C8H6N2O2Se4 (No. 2) ((100) biaxial strain, ε = +0.8%) was studied in rVV10, where its volume equals 13.1 A^3/atom.
C1 Si6 Sn3 (No. 44) was studied in r²SCAN, where its volume equals 21.8 A^3/atom.
Within N12, Ca4Hf3O10 (I4/mmm) is found to have a volume of 13.4 A^3/atom.
Ge4 Ni4 Y3 (No. 71) was studied in r²SCAN, where its volume equals 16.7 A^3/atom.
Within PET-OMAD-S (machine-learned potential), Ca1 In2 Te4 (No. 97) ((001) biaxial strain, ε = -3%) is found to have a volume of 31.0 A^3/atom.
In2 Se3 Y7 (No. 12) was studied in r²SCAN, where its volume equals 27.3 A^3/atom.
Within HSE12s, CuAuLi8 (I41/a) (+1% biaxial strain in the (001) plane) is found to have a volume of 16.7 A^3/atom.
Within r²SCAN, O6 Sr2 Ti1 W1 (No. 12) is found to have a volume of 12.4 A^3/atom.
Within SevenNet-l3i5 (machine-learned potential), ordered Si0.5Ge0.5O2 (No. 82) is found to have a volume of 16.0 A^3/atom.
Within PET-OMat-S (machine-learned potential), Ag3 Au1 Ti3 (No. 65) ((010) biaxial strain, ε = -0.8%) is found to have a volume of 17.0 A^3/atom.
Hf2 Nb1 Tl1 (No. 63) was studied in HSE, where its volume equals 20.9 A^3/atom.
Co6 Hf4 Mg3 Zn1 (No. 6) was studied in HSE, where its volume equals 15.6 A^3/atom.